When monoclinic In2GaAsPSb in Cm, no. 8 is calculated with DFT-PBEsol, the lowest optical phonon at the zone centre (negative if imaginary) is 45.57 cm⁻¹.